Computed values

clean Cu(111), bis(cyclopentadienyl)dimethylhafnium adsorbed on a full inhibitor layer of acetic acid (bound by AcOH → C2H3O2* + ½ H2; 6.7 per nm²), less one molecule per cell,, 1.48 nm² of surface per supercell
functional: r2SCAN+rVV10
remark: not checked against measurements
molecular adsorption energy (negative if bound): -0.59 eV

a-SiO$_{2}$ surface terminated by 4.1 Si-CH$_{3}$ nm⁻², tetrakis(ethylmethylamido)hafnium adsorbed, 1.45 nm² of surface per supercell
functional: ωB97M-V//r2SCAN+rVV10
remark: not checked against measurements; one patch of a glass that a learned potential made; the slab may have a lower form
molecular adsorption energy (negative if bound): -0.98 eV

bare amorphous HfO$_{2}$ surface, tricarbonyl(2,3-dimethylbutadiene)ruthenium adsorbed, 1.19 nm² of surface per supercell
functional: ωB97M-V//r2SCAN+rVV10
remark: not checked against measurements; one patch of a glass that a learned potential made
molecular adsorption energy (negative if bound): -1.36 eV

clean W(110), (diisopropylamino)silane adsorbed on a full inhibitor layer of butanethiol (bound by BuSH → C4H9S* + ½ H2; 6.1 per nm²), 1.48 nm² of surface per supercell
functional: rev-vdW-DF2//r2SCAN+rVV10
remark: not checked against measurements
molecular adsorption energy (negative if bound): -0.35 eV

bare TiN(100), Mo(CO)6 adsorbed on a full inhibitor layer of CF3COOH (bound by CF3COOH → C2O2F3* + ½ H2; 5.6 per nm²), less one molecule per cell,, 1.78 nm² cell
functional: r2SCAN+rVV10
remark: not checked against measurements
molecular adsorption energy (negative if bound): -0.75 eV

clean Ru(0001), tricarbonyl(trimethylenemethane)ruthenium adsorbed on a full inhibitor layer of (dimethylamino)dimethyl(octyl)silane (bound by SiMe2(nOct)(NMe2) → SiC12H28N* + ½ H2; 1.9 per nm²), 1.57 nm² of surface per supercell
functional: optB88-vdW//r2SCAN+rVV10
remark: not checked against measurements; it binds more strongly between the inhibitors
molecular adsorption energy (negative if bound): -1.17 eV